First-principles data

CdTl4I6 (P4/mnc)
functional: r²SCAN+rVV10
Tl 6s PDOS per atom integrated over occupied states: 1.9
occupied Tl 6s band center relative to the valence band maximum: -4.10 eV
Tl 6p PDOS per atom integrated over occupied states: 1.0
Cd 4d PDOS per atom integrated over occupied states: 10
occupied Cd 4d band center relative to the valence band maximum: -8.00 eV
I 5p PDOS per atom integrated over occupied states: 5.3

InRbGeTe3 (Cmcm)
functional: r²SCAN+rVV10
Rb 4p PDOS per atom integrated over occupied states: 6.0
occupied Rb 4p band center relative to the valence band maximum: -11.63 eV
In 5s PDOS per atom integrated over occupied states: 1.1
occupied In 5s band center relative to the valence band maximum: -6.29 eV
In 5p PDOS per atom integrated over occupied states: 1.8
Ge 4s PDOS per atom integrated over occupied states: 1.9

SnGaAu2 (Pmmn)
functional: DFT (r2SCAN)
Au 5d PDOS per atom integrated over occupied states: 9.6
barycentre of the filled part of the Au 5d band referenced to the Fermi energy: -5.24 eV
Ga 4s PDOS per atom integrated over occupied states: 1.4
barycentre of the filled part of the Ga 4s band referenced to the Fermi energy: -6.34 eV
Ga 4p PDOS per atom integrated over occupied states: 2.1
barycentre of the filled part of the Ga 4p band referenced to the Fermi energy: -3.71 eV

PaGa2SrI8 (P2/m)
functional: r²SCAN+rVV10
I 5p PDOS per atom integrated over occupied states: 5.3
occupied I 5p band center relative to the valence band maximum: -2.56 eV

C15H11BrN2O (P-1)
functional: r²SCAN+rVV10
N 2p PDOS per atom integrated over occupied states: 3.7
occupied N 2p band center relative to the valence band maximum: -4.89 eV
Br 4p PDOS per atom integrated over occupied states: 5.0
occupied Br 4p band center relative to the valence band maximum: -2.35 eV

Cs8Au4Br3Cl (R-3m)
functional: r²SCAN+rVV10
Cl 3p PDOS per atom integrated over occupied states: 5.8
occupied Cl 3p band center relative to the valence band maximum: -1.72 eV

Al2Zn5Ag4 (P2/m)
functional: DFT (r2SCAN)
Ag 4d PDOS per atom integrated over occupied states: 9.8
barycentre of the filled part of the Ag 4d band referenced to the Fermi energy: -5.84 eV
Zn 3d PDOS per atom integrated over occupied states: 10
barycentre of the filled part of the Zn 3d band referenced to the Fermi energy: -7.89 eV
Al 3p PDOS per atom integrated over occupied states: 2.8
barycentre of the filled part of the Al 3p band referenced to the Fermi energy: -4.30 eV

Mg4RbSb2As (P4/mmm)
functional: r²SCAN+rVV10
Rb 4p PDOS per atom integrated over occupied states: 6.0
occupied Rb 4p band center relative to the valence band maximum: -11.36 eV
Sb 5s PDOS per atom integrated over occupied states: 1.8
occupied Sb 5s band center relative to the valence band maximum: -8.39 eV
Sb 5p PDOS per atom integrated over occupied states: 4.8
occupied Sb 5p band center relative to the valence band maximum: -1.31 eV

C10H10N4NiS4 (C2/c)
functional: r²SCAN+rVV10
Ni 3d PDOS per atom integrated over occupied states: 8.7
occupied Ni 3d band center relative to the valence band maximum: -1.69 eV
C 2p PDOS per atom integrated over occupied states: 2.6
occupied C 2p band center relative to the valence band maximum: -6.13 eV
N 2p PDOS per atom integrated over occupied states: 3.1
occupied N 2p band center relative to the valence band maximum: -4.83 eV

MnPtSbO6 (Pc)
functional: r²SCAN+U
Sb 5p PDOS per atom integrated over occupied states: 1.0
occupied Sb 5p band center relative to the valence band maximum: -6.24 eV
O 2p PDOS per atom integrated over occupied states: 5.0
occupied O 2p band center relative to the valence band maximum: -4.26 eV

AuAg5Te6 (C2/m)
functional: r²SCAN+rVV10
Te 5p PDOS per atom integrated over occupied states: 4.5
barycentre of the filled part of the Te 5p band referenced to the Fermi energy: -3.01 eV

Hf2ZnGe (P21/m)
functional: DFT (r2SCAN)
Ge 4p PDOS per atom integrated over occupied states: 3.4
barycentre of the filled part of the Ge 4p band referenced to the Fermi energy: -3.28 eV